Computed values

CsCl-type MgPd (No. 221), partner: Cu(001), face: (0 0 1) by r2SCAN meta-GGA → work of adhesion to Cu(001) by r2SCAN 2.54 J/m², wetting ratio with Cu(001) by r2SCAN 0.73
Fm-3m KBr(100)/Fm-3m Na<sub>2</sub>Te(111) interface by r2SCAN+rVV10 with HSE06 band edges → valence offset (film less substrate) -2.18 eV, conduction offset (film less substrate) 0.619 eV
Fm-3m Li<sub>2</sub>S(110)/I4mm Pb<sub>2</sub>ZrTiO<sub>6</sub>(110) [perovskite (100)] interface by r2SCAN+rVV10 with HSE06 band edges → valence offset (film less substrate) 0.744 eV
Sc4VCr7B8C4 (Amm2) by r2SCAN meta-GGA → shear modulus 186 GPa, Young's modulus 422 GPa